DFT results

[PBEsol] RuCo₂Cu₄Au₂ (Immm, No. 71) (remark: doubtful: the cell and its end members may not have kept one structure): enthalpy of mixing ΔH_mix from the I4/mmm end members RuCu₄Au₄ and RuCo₄Cu₄ = 64.73 meV per atom
[v2-sregTM] Mg₂Ga (P6₃/mmc, No. 194), (0001) face, 14.4 Å slab (remark: doubtful): workfunction = 3.9 eV
[HSE06] ordered Zr₀.₂₅Ti₀.₇₅Zn₂ (P3m1, No. 156), copper replacing zinc (Cu_Zn) (site 1 of 4), 1 in every 24 substituted: density of electronic states g(E) within roughly 0.4 eV on either side of the Fermi level = 0.356 states/eV per atom, spin polarization around the Fermi energy = -7.46 %, total spin magnetic moment of the cell = 18.11 Bohr magnetons, maximum local spin moment = 1.577 Bohr magnetons
[PET-OMAD-S (machine-learned potential)] La₂Pd₂SiAs (P6̄m2, No. 187) (remark: without LO-TO splitting): ω_max(Γ) = 267 cm^-1
[r2SCAN] BeSnSb₂ (I4̄2d, No. 122), (110) face, 19.2 Å slab: electron affinity = 4.5 eV
[HSE06] Tl₃SbAs₂Te₆ (C2/m, No. 12): average electron effective mass = 0.11 m₀
[MACE-MPA-0 (machine-learned potential)] CoNi₂Zn (R3̄m, No. 166), (112̄0) face, 6.3 Å slab: surface energy σ = 2.0 J m⁻²
[r2SCAN] La₈CuSn₂ (P1̄, No. 2): a-axis lattice constant = 5.287 Å, unit cell dimension b = 6.977 Å, c = 10.44 Å
[PBEsol] Ta₅W₂ (R3̄m, No. 166): density of electronic states g(E) within roughly 0.4 eV on either side of the Fermi level = 0.955 states/eV per atom
[SevenNet-l3i5 (machine-learned potential)] M-type GdTaO₄, chlorine replacing oxygen (Cl_O) (4-fold site), 1 in every 16 substituted: substitution energy E_sub = 4.4 eV
[HSE06] CrGaSe₃ (Cc, No. 9), titanium replacing chromium (Ti_Cr), 1 in every 6 substituted (remark: doubtful): theoretical largest Eg near the Fermi energy = 1.266 eV
[MS-PBEl] Hf2Co2In (P4/mbm), (100) surface, 10.6 Å film: density of electronic states g(E) within roughly 0.2 eV on either side of the Fermi level = 0.671 states/eV per atom